Compound; Symmetry; Method; Remark; Calculated energy band gap [eV]
K₃NdV₂O₈; P2₁/m; GW (G₀W₀@r2SCAN); 4f levels left out; 6.26